HSE predicts that the strontium zinc silicide SrZnSi (space group P-6m2) has a theoretical electronic band gap of 0.00 eV.
r2SCAN+rVV10 shifted to the HSE06 gap predicts that C13H14Cl2N2Zn (space group P21/m) has a direct absorption onset at α = 1 μm⁻¹ of 4.98 eV, a theoretical energy difference ΔE (absorption onset minus band gap) of 0.17 eV, a direct absorption onset at α = 10 μm⁻¹ of 5.25 eV, a direct contribution to the absorption coefficient at 589 nm of 0.00 per μm and a limiting efficiency of a 0.5-micrometre-thick solar cell based on the direct absorption spectrum of 0.0 %.
r2SCAN+U predicts that the lithium mercury manganese chloride Li2HgMnCl6 (space group R3) has a m_h* (ab plane) of 2.9 m0 and a m_h* (∥ c) of 1.9 m0.
r²SCAN gives the potassium plutonium oxide KPuO4 (space group C2/c) an effective mass of electrons along the crystallographic c axis of 2.9 m0 and a m_e*[010] of 3.2 m0.
r2SCAN shifted to the HSE06 gap gives the strontium gadolinium fluoride SrGdF5 (space group C2/c) a real part of the refractive index at 589 nm with the electric field 40° off the a axis of 1.51, a RI at 589 nm (along b) of 1.53 and a RI at 589 nm (43° from the c axis) of 1.53.
r2SCAN + SOC predicts that BaNaSbS3 (space group P2_1/c) has a VB spin splitting of 0.00 meV, a VB spin-splitting coefficient α of 0.00 eV Å, a conduction band spin-splitting energy of 0.00 meV and a k-linear conduction-band spin-splitting coefficient of 0.00 eV Å.
HSE predicts that the rubidium silver magnesium bromide Rb3AgMg2Br9 (space group P-3m1) has a theoretical single-spin-channel band gap of 3.90 eV.
r2SCAN shifted to the HSE06 gap gives the manganese gallium plutonium oxide MnGa2PuO8 (space group Cmmm) an index of refraction for a-polarized light (589 nm) of 2.80, a RI at 589 nm (along b) of 2.57 and a real part of the refractive index for E ∥ c at 589 nm of 3.16.